Computed values

Calculations on K2ZnPu3O12 (No. 2) with r²SCAN+U yield an energy of formation of -2.25 eV per atom.
Calculations on InZr3S6 (No. 11) with DFT (r2SCAN) yield a states at the Fermi level per eV per atom of its element (In 5s) of 0.039, a states at the Fermi level per eV per atom of its element (In 5p) of 0.057, a states at the Fermi level per eV per atom of its element (Zr 4d) of 1.05 and a states at the Fermi level per eV per atom of its element (S 3p) of 0.086.
Calculations on Ca3Sc2TaN6 (C2/m) with DFT (r2SCAN) yield a permittivity at 633 nm (ε1) of 8.5 and a permittivity at 633 nm (ε2) of 1.6.
Calculations on Ca4NiAg (C2/c) with DFT (r2SCAN) yield a states at the Fermi level per eV per atom of its element (Ca 3d) of 0.43, a states at the Fermi level per eV per atom of its element (Ni 3d) of 0.25 and a states at the Fermi level per eV per atom of its element (Ag 4d) of 0.023.
With r²SCAN+rVV10, we obtain for TiSbS3 (Pnma) an energy of formation of -0.98 eV per atom.
With r²SCAN+rVV10 shifted to the HSE06 gap, we obtain for Cd3AsI2Cl (No. 6) a refractive index at long wavelengths of 2.34, an electronic permittivity of 5.46, a refractive index at 589 nm of 2.59, a birefringence at long wavelengths of 0.100, a birefringence at 589 nm of 0.189 and an onset of direct absorption at 1 per μm of 1.85 eV.
Calculations on WFeNiIr (No. 119) with DFT (r2SCAN) yield a volume of 13.1 Å³ per atom.
With DFT (r2SCAN), we obtain for kesterite Ag2ZnGeS4 a bulk over shear modulus of 3.54, a longitudinal sound speed of 4.41 km/s, a transverse sound speed of 2.00 km/s, a mean sound speed of 2.25 km/s, a Debye temperature of 241 K and a minimum lattice thermal conductivity of 0.60 W/(m K).